DFT results

Compound  Symmetry  System  Functional  Remark  Energy of formation [eV]
RaSrBr4  R-3m  neutral Sr vacancy, 24-atom cell, from the pure elements  GGA-PBEsol  -  8.59
BaAu2GaAl  I-4m2, tetragonal  H_i^{0}, relative to the pure elements, supercell of 25 atoms  HSE  doubtful: it includes the strain energy of another functional's geometry  -0.15
SnGe  P-6m2, hexagonal  Va_Sn^{0} (site 3 of 3), 36-atom host supercell, Ge-rich regime  SevenNet-0 (machine-learned potential)  -  1.30
BaZn3Ga  I4mm, tetragonal  Va_Ba^{0}, relative to the pure elements, supercell of 25 atoms  SOGGA  doubtful: it includes the strain energy of another functional's geometry  3.36
Y8CTe3S3  R-3m, rhombohedral  Te_Y^{0} (5-fold site), relative to the pure elements, supercell of 30 atoms  HSE  doubtful: it includes the strain energy of another functional's geometry  1.79
TiRh2Ni  P4/mmm  neutral Ni-on-Ti antisite, 32-atom cell, from the pure elements  HSE  doubtful: it includes the strain energy of another functional's geometry  0.69
InSbSSe2  -  Va_Se^{0} (next to 3 Sb) in a sheet, relative to the pure elements, supercell of 35 atoms  r²SCAN+D3(BJ)  doubtful: it includes the strain energy of another functional's geometry  1.62
In2Al3PAs4  I-4m2, tetragonal  As_i^{0}, relative to the pure elements, supercell of 30 atoms  GGA-PBEsol  -  2.61
Y3Fe2Co6Ni  C2/m  neutral Y-on-Co antisite, 36-atom cell, from the pure elements  r²SCAN  -  2.35
TiPdNi4  F-43m, cubic  Va_Ni^{0}, relative to the pure elements, supercell of 24 atoms  PET-OMat-S (machine-learned potential)  -  1.38
Ta3W  R-3m  neutral W-on-Ta antisite, 32-atom cell, W-rich  MACE-MPA-0 (machine-learned potential)  -  -0.24
Al2SnWO8  Cm, monoclinic  Va_Al^{0} (site 2 of 2), relative to the pure elements, supercell of 36 atoms  r²SCAN  doubtful: it includes the strain energy of another functional's geometry  13.12